{"compound": "Zn9Au4Ca", "space_group": "#140", "method": "DFT (r2SCAN)", "real part of the dielectric constant at a wavelength of 633 nm": -10, "Im(ε) at 633 nm": 19}